1. BaPd2Bi2 (P21/m), (010) surface, ending in BaPd2Bi2 over BaPd2Bi2: r2SCAN+rVV10 surface energy 0.83 J/m2
2. CAs2O5 (P1): r2SCAN+rVV10 layer thickness between outermost nuclei 3.09 Å, layer spacing in the crystal 3.92 Å, shortest contact between layers 2.78 Å
3. Y4Si3 (I-43d), (110) surface, ending in YSi over 2 Y: DFT (r2SCAN) work function 3.32 eV
4. β-Ga2O3 (C2/m), Li on Ga's site: hybrid DFT (HSE06) net spin moment (charge 0) 2 μB, net spin moment (charge -1) 1 μB, net spin moment (charge -2) 0 μB
5. Dy2AuAl6Si4 (R-3m), (10-11) surface, ending in Dy over Al: DFT (r2SCAN) outer atoms move out from slab middle (Dy) -0.34 Å
6. BaGd2O4 (Fd-3m), (110) surface, ending in half a plane of Gd over O, from the bulk band edges: hybrid DFT (HSE06) ionization energy 3.98 eV
7. BaCu3InS4 (Ama2), sulfur monovacancy (V_S), 4b site (0.25, 0.41, 0.73), under growth conditions most favorable to the defect: r2SCAN with HSE06 band edges (remark: further charges may be stable) formation energy with Fermi level in mid gap 1.56 eV
8. RhSn4 (P3121), neutral tin monovacancy (V_Sn), 3b site at (0.08, 0, 5/6), in the Sn-rich limit: DFT (r2SCAN) defect formation energy 0.19 eV